At the DFT-PBEsol level, Ga3PAsSb (space group P3m1) shows a volume of 23.7 Å³ per atom.